Computed values

cubic cobalt monogermanide by SevenNet-0 (machine-learned potential) -> heat of formation -0.2 eV/atom
HfNb$_3$Si$_4$ (space group Pm) by LDA -> heat of formation -0.7 eV/atom